Crystal & Space group & Case & Functional & Remark & Result \\
\hline
Cs1 Rb1 Se4 Y2 & #187 & neutral yttrium vacancy (VY), 32-atom cell & GGA-PBEsol & - & largest spin moment on one atom 0.348 μB \\
BaPt2GeBi & P21/m & (100) surface, 19.1 Å film & GGA-PBEsol & - & work function 3.67 eV \\
VCrRuGa & F-43m & - & PBEsol+SOC & doubtful & density of states within about 0.2 eV of the Fermi level 0.745 states/eV per atom; largest spin moment on one atom 2.074 μB; largest orbital moment on one atom, in size 0.022 μB \\
alpha-Cu3V2O8 & - & iridium substituting for vanadium (Ir(V)), 1 in 4 & r²SCAN & - & lattice constant a 5.160 Å; lattice constant b 5.389 Å; lattice constant c 6.604 Å; mean distance from the doped site to its 4 nearest neighbours 1.852 Å; change in volume per atom 1.513 % \\
SrCo2Ga2 & P4/nmm & (100) surface, 4.2 Å film & PBEsol+SOC & - & density of states within about 0.2 eV of the Fermi level 0.803 states/eV per atom; largest spin moment on one atom 1.287 μB; largest orbital moment on one atom, in size 0.115 μB \\
Ba4 Ca1 Zn1 & - & (101)-oriented film, about 8 Å thick (on the ordered crystal's own axes) & HSE12 & - & computed band gap 0.00 eV \\
Ca4SbTe2Br & Cccm & - & BLYP+D3(BJ) & - & hole mass (harmonic mean over directions) 0.343 m_e \\
As1 Sc1 Sr1 & #139 & (100) facet, 4.4 Å film & HSE & - & computed band gap 0.00 eV \\